formula & system & theory & remark & result \\
\hline
elementary step BH$_2$* + * → BH* + H* on Mo(321) & - & harmonic transition-state theory on optB88-vdW//rev-vdW-DF2 & the same calculation in rev-vdW-DF2 missed its lab check on barriers & log10 k$_f$(200 °C) in s⁻¹ 9.9; log10 k$_f$(300 °C) in s⁻¹ 10.5; log10 k$_f$(400 °C) in s⁻¹ 10.9; log₁₀(k_−1/s⁻¹), reverse step, per site with θ = 1 for each reacting adsorbate, T = 300 °C 8.8 \\
elementary step CHCHCCH$_2$O* + * → CCHCCH$_2$O* + H* on Ru(10$\bar{1}$1) & - & harmonic transition-state theory on RPBE//rev-vdW-DF2 & - & log10 k$_f$(200 °C) in s⁻¹ 6.2; log10 k$_f$(300 °C) in s⁻¹ 7.5; log10 k$_f$(400 °C) in s⁻¹ 8.3; log₁₀(k_−1/s⁻¹), reverse step, per site with θ = 1 for each reacting adsorbate, T = 300 °C 5.8 \\
elementary step CHC(C)OH* + * → CHC(C)O* + H* on Ir(211) & - & harmonic transition-state theory on rev-vdW-DF2 & this method missed its lab check on barriers & log10 k$_f$(200 °C) in s⁻¹ 6.7; log10 k$_f$(300 °C) in s⁻¹ 7.8; log10 k$_f$(400 °C) in s⁻¹ 8.6; log₁₀(k_−1/s⁻¹), reverse step, per site with θ = 1 for each reacting adsorbate, T = 300 °C 5.9 \\
reaction Al(acac)(CH3)2* → Al(acac)(CH3)* + CH3* on Rh(111) & acac: acetylacetonate & harmonic transition-state theory on optB88-vdW//rev-vdW-DF2 & the same calculation in rev-vdW-DF2 missed its lab check on barriers; a bond is so stretched that an adsorbate may be little more than its pieces & log10 k$_f$(200 °C) in s⁻¹ 12.6; log10 k$_f$(300 °C) in s⁻¹ 12.6; log10 k$_f$(400 °C) in s⁻¹ 12.7 \\